DFT results

We ran GLLB-SC on the (010) facet of Ge2SeTe (Cm) (10.1 Å film) and found that its calculated band gap is 1.33 eV.
When Cl replacing S (Cl_S) (site 1 of 2) in 3R-NbS2 (R3m) (12.5% Cl) is calculated with GFN1-xTB (tight binding), the density of states within about 0.4 eV of the Fermi level is 0.774 states/eV per atom.
When Mn replacing Os (Mn_Os) in omeiite (OsAs2) (under +0.5% of biaxial strain in the (010) plane, 1 in 8) is calculated with PBE, the net spin moment of the cell is 1.056 μB and the largest spin moment on one atom is 1.477 μB.
When a neutral Ge vacancy (V_Ge) (next to 1 Pb and 3 Si) in PbSiGe2 (Pmn21) (32-atom cell) is calculated with r2SCAN, the mean outward shift of the defect site's first shell of neighbours is -0.450 Å and the largest shift of a host atom is 2.072 Å.
When the (001) facet of alpha-cristobalite SiO2 (P43212) (12.0 Å film) is calculated with PBE+D3, the electron affinity is 4.01 eV. In the lab, SiO2 (amorphous) shows an electron affinity of 0.9 eV (298 K).
When a 2D slab of PtSeTe (P3m1) (4 layers) is calculated with LDA (remark: doubtful), the work function is 4.53 eV.
When PbCd5Se3S2Te (Cm) is calculated with PBEsol, the electron effective mass is 0.24 m_e.
We ran LDA on Si replacing N (Si_N) in ScGaN2 (R-3m) (1 in 14) and found that its lattice constant a is 3.170 Å, its lattice constant c is 14.82 Å, its mean distance from the doped site to its 6 nearest neighbours is 2.493 Å and its change in volume per atom is 7.043 %.
We ran MACE-MPA-0 (machine-learned potential) on the neutral H interstitial (H_i) in InGaAs2 (P1) (24-atom cell, from the pure elements) and found that its formation energy is 1.09 eV.
When Sn4S5Te3 (R3m) is calculated with MACE-MPA-0 (machine-learned potential), the volume is 27.9 Å³/atom.
We ran HSE06@PBE on the (11-20) facet of GaAlN2 (R3m) (9.5 Å film) and found that its calculated smallest direct gap is 3.327 eV.
When a neutral Se vacancy (V_Se) (site 5 of 7) in Mo4Se7Te (P3m1) (36-atom cell, from the pure elements) is calculated with vdW-DF-C09 (remark: doubtful: it includes the strain energy of another functional's geometry), the formation energy is 3.13 eV.
When a sheet of In2SeS (R3m) (1 layer) is calculated with HSE06@PBE (remark: doubtful), the electron affinity is 4.34 eV.
We ran PBEsol on the (001) surface of Na3AsS4 (P-421c) (14.4 Å film) and found that its electron affinity is 4.25 eV.
We ran HSE06@PBE on the (11-20) surface of InGaP2 (P3m1) (6.0 Å film) and found that its electron affinity is 4.22 eV.
We ran LDA on the neutral F interstitial (F_i) in 4H-ZnS (P63mc) (under +2.4% of biaxial strain in the (0001) plane, 32-atom cell) and found that its calculated widest gap near the Fermi level is 1.693 eV and its calculated gap between filled and empty levels is 0.000 eV. As measured, undoped ZnS (4H, P63mc) has a band gap of 3.85 eV.
When ZrTiSi4 (F222) is calculated with PBEsol, the volume is 15.1 Å³/atom.
We ran PBE on rhombohedral BaTiO3 (R3m) and found that its calculated widest gap near the Fermi level is 2.624 eV and its calculated gap between filled and empty levels is 2.624 eV. Experiment gives BaTiO3 (tetragonal, P4mm) a band gap of 3.3 eV.
We ran PBEsol on a (100) surface slab of Cu3In2AlO6 (about 14 Å thick (on the ordered crystal's own axes), with S for the outermost O) and found that its mean distance to the nearest neighbour is 1.931 Å, its height between the outermost atoms is 14.67 Å and its distance from a replaced site to the nearest atom of the rest of the film is 2.110 Å.
We ran r2SCAN on a neutral Ga vacancy (6-fold site) in beta-Ga2O3 (C2/m) (30-atom cell) and found that its net spin moment of the cell is 3 μB and its largest spin moment on one atom is 0.685 μB.
When the (11-20) facet of ScCdInO4 (R3m) (8.5 Å film) is calculated with r2SCAN, the electron affinity is 3.64 eV.
We ran PBE on the (001) facet of Ta2NbGe6 (C222) (6.8 Å film) and found that its work function is 4.35 eV.
We ran PBE+D3(BJ) on In2GaSb3 (P3m1) (remark: doubtful: it includes the strain energy of another functional's geometry) and found that its formation energy is -0.04 eV/atom.
We ran SCAN on WMo3SeSTe6 (Pm) (remark: doubtful: it includes the strain energy of another functional's geometry) and found that its energy of mixing from WMo3Se2Te6 and WMo3S2Te6 in the Pm structure is -0.695 meV/atom.
We ran MACE-MPA-0+D3(BJ) (machine-learned potential) on Ba6SnSiO10 (I-42m) and found that its highest zone-centre vibration of the computed cell is 827.8 cm⁻¹.
When a neutral Ga vacancy in Ga2Al5As7 (P1) (28-atom cell, from the pure elements) is calculated with PBEsol, the formation energy is 3.71 eV.
We ran LDA on a (101) surface slab of Hf2Si (about 10 Å thick, with Ga for the outermost Si) and found that its mean distance to the nearest neighbour is 2.683 Å, its height between the outermost atoms is 8.514 Å and its distance from a replaced site to the nearest atom of the rest of the film is 2.715 Å.
When a neutral Si vacancy (V_Si) in LaPt3Si (Pm) (30-atom cell, from the pure elements) is calculated with r2SCAN, the formation energy is 2.52 eV.
When the (110) facet of Mg2CdZnO4 (P4mm) (11.0 Å film) is calculated with PBEsol, the surface energy is 0.62 J/m2.
We ran LDA on Sb replacing Ge (Sb_Ge) in Si3CGe2 (I-4m2) (10% Sb) and found that its lattice constant a is 3.613 Å, its mean distance from the doped site to its 4 nearest neighbours is 2.496 Å and its change in volume per atom is 1.739 %.
We ran r2SCAN on the (11-20) facet of YAlO3 (R-3c) (10.6 Å film) and found that its electron affinity is 2.03 eV.
We ran PET-MAD-S 1.6 (machine-learned potential) on the (11-20) facet of TiTaCAl (R3m) (4.6 Å film) and found that its surface energy is 2.83 J/m2.